{"formula": "cubic Ba3 Ca1", "sg": "#225", "case": "neutral Ba vacancy (next to 4 Ba and 4 Ca), supercell of 32 atoms", "xc": "GGA-PBEsol", "density of states within about 0.4 eV of the Fermi energy [states/eV per atom]": 1.629}